Formula & Case & Method & Remark & Result \\
\hline
amorphous Al2O3 between Mo(110) electrodes & Al atom (bonded to 2 O at 1.88 Å and 4 Mo at 2.66 to 3.09 Å; 2.2 Å into the amorphous Al2O3 from the electrode's outer plane) in a stack & r2SCAN ΔSCF & atoms' shifts narrowly missed their lab check; one small model of the interface; the stack has a lower, rebuilt form; the shift's zero is unsure by a few tenths of an eV; the frozen core made Al's shifts 12% off in test molecules & core-level Al 2p binding-energy shift (relative to the mean line 3 to 5.5 Å from the metal in the amorphous Al2O3) -1.52 eV \\
amorphous HfO₂/amorphous Al₂O₃ heterostructure & Al atom (bonded to 5 O at 1.77 to 1.94 Å; 2.3 Å from the defect's centre; 2.1 Å into the amorphous Al2O3 from the interface) at interstitial H (charge +1; 1.9 Å into the amorphous Al2O3 from the interface) in a stack & PBEsol ΔSCF on HSE06 geometries & atoms' shifts narrowly missed their lab check; one small model of the interface; the frozen core made Al's shifts 12% off in test molecules & core-level Al 2p binding-energy shift (relative to the same atom without the defect) 0.71 eV; initial-state part of the Al 2p shift (relative to the same atom without the defect) 0.70 eV; final-state (screening) part of the Al 2p shift (relative to the same atom without the defect) 0.01 eV \\
Al₂O₃ on In₀.₅Ga₀.₅As(001) with As termination & Al atom (bonded to 5 O at 1.84 to 2.21 Å and 1 As at 2.59 Å; bonded to the added O; 1.3 Å into the amorphous Al2O3 from the interface) at an As dangling bond (backed by one Al, one Ga and one In) with added OH (charge -2; 0.1 Å into the In0.5Ga0.5As from the interface) in a stack & HSE06 ΔSCF & atoms' shifts narrowly missed their lab check; one small model of the interface; the alloy is an ordered stand-in; the passivant doesn't stay bonded at the defect; the defect has rebonded away from its first site; the frozen core made Al's shifts 12% off in test molecules & core-level Al 2p binding-energy shift (relative to the mean line inside the amorphous Al2O3 without the defect) -1.07 eV \\
amorphous Al₂O₃/amorphous InGaZnO₄ heterostructure & Al atom (bonded to 5 O at 1.75 to 2.06 Å; 2.1 Å from the defect's centre; 5.1 Å into the amorphous Al2O3 from the interface) at an O vacancy (charge +2; 4.3 Å into the amorphous Al2O3 from the interface) in a stack & r2SCAN ΔSCF on HSE06 geometries & atoms' shifts narrowly missed their lab check; one small model of the interface; includes a wider rearrangement of the stack; the frozen core made Al's shifts 12% off in test molecules & core-level Al 2p binding-energy shift (relative to the mean line inside the amorphous Al2O3 without the defect) 0.56 eV \\